Calculated properties

Crystal  Space group  System  Theory  Remark  Result  measured
Mg3MoO6  R3  Sb_Mg center (site 1 of 3), 1 in every 21 substituted  hybrid DFT (HSE06)  -  theoretical widest DOS gap near the Fermi level E_F 2.017 eV; theoretical E_LUMO − E_HOMO 1.728 eV; net spin magnetization integrated over the cell 3 Bohr magnetons; highest spin magnetic moment among all atomic sites 0.809 Bohr magnetons  -
Ni4PdTi  F-43m  neutral Ti_Pd center, 24-atom supercell, referenced to the pure elements  DFT (r2SCAN)  -  energy of formation -0.94 eV  -
GeLaRh (001)  C2/m  10.4-Å-thick slab  r2SCAN+SOC  -  surface energy γ 0.86 J m⁻²  -
Cu3SbTe4  Pmn21  (110) surface, 11.1 Å film  hybrid DFT (HSE06)  -  DOS within ~0.2 eV of E_F 0.434 states/eV per atom  -
wurtz-stannite Cu2HgSe4Si  -  Sn_Si center, 1 in every 4 substituted  DFT (r2SCAN)  -  a 8.097 Å; b-axis length 6.879 Å; cell parameter along the c axis 6.635 Å; average nearest-neighbor distance at the 4-coordinate dopant site 2.560 Å; relative change in mean atomic volume 2.388 %  -
GaN  -  (110) slab, with a thickness of about 8 Å  hybrid DFT (HSE06)  -  theoretical minimum direct band gap 0.463 eV  -
AsPtY  P63/mmc  Ca_Y center (site 2 of 2), Ca doping level: 25%  DFT (LDA)  -  DOS within ~0.4 eV of E_F 0.337 states/eV per atom  -
GeIn4S3 (100)  Pmmn  11.1-Å-thick slab  hybrid DFT (HSE06)  -  theoretical energy band gap 0.00 eV  -
delafossite ScCuO2  R-3m  As substituting for Cu, 1 in 7  BEEF-vdW  -  net spin magnetization integrated over the cell 1.999 Bohr magnetons  -
TaMoSi  Pnma  (100) surface, 13.6 Å film  DFT (r2SCAN)  -  electron work function 3.54 eV  -
ScCoAl5  P4/mmm  neutral Al-on-Sc antisite, 28-atom cell  DFT (PBEsol)  -  DOS within ~0.4 eV of E_F 0.396 states/eV per atom  -
CaCu6Sb4  P3  neutral Sb vacancy (7-fold site), 33-atom cell  DFT (r2SCAN)  -  average outward displacement of the defect's nearest neighbors 0.060 Å; displacement d_max of the most displaced host atom 0.340 Å  -
AuGa2Sc3 (110)  P4/mmm  4.8-Å-thick slab  DFT (PBEsol)  doubtful  DOS within ~0.2 eV of E_F 1.178 states/eV per atom  -
CdLiPSe4  I-4  -  DFT (PBEsol)  -  theoretical energy band gap 1.72 eV  -
BGaPSb  Cm  -  WC  -  DOS within ~0.4 eV of E_F 0.070 states/eV per atom  -
CuIr2Si3Sr2  Amm2  -  BEEF-vdW  -  DOS within ~0.2 eV of E_F 0.447 states/eV per atom  -
Ga2InPSb2  P3m1  Cd_Ga center (site 1 of 4), 1 in every 12 substituted  DFT (r2SCAN)  -  a 4.255 Å; cell parameter along the c axis 21.45 Å; average nearest-neighbor distance at the 4-coordinate dopant site 2.679 Å; relative change in mean atomic volume 0.341 %  -
MgRu2Sc3 (110)  P4/mmm  6.8-Å-thick slab  DFT (LDA)  -  electron work function 4.11 eV  -
ordered WSe1.5Te0.5  Pmm2  Bi_Te center, 1 in every 4 substituted  rVV10  -  substitutional energy 1.47 eV  -
La2N8Na4ReTc  C2  -  rVV10  -  electron effective mass 0.81 mₑ  -
Nb5Al3  I4/mcm  (101) surface, 4.5 Å film  r2SCAN+D3(BJ)-ATM  -  surface energy γ 2.35 J m⁻²  -
Ba2CI2N2 (010)  C2/m  11.9-Å-thick slab  hybrid DFT (HSE06)  -  avg. NN distance r_NN 2.266 Å; slab thickness between the outermost nuclei 10.50 Å; shortest nearest-neighbor distance 1.226 Å  -
HfInPtRh (100)  I-4m2  8.4-Å-thick slab  DFT (r2SCAN)  -  electron work function 4.31 eV  -
ordered In0.5Al0.5N  Pna21  -  DFT (PBEsol)  -  theoretical energy band gap 1.59 eV  In0.5Al0.5N (alloy, wurtzite, P63mc): optical gap 2.56 eV (film, sputtered on sapphire, degenerate n-type 10^20-10^21 cm-3, Burstein-Moss shifted)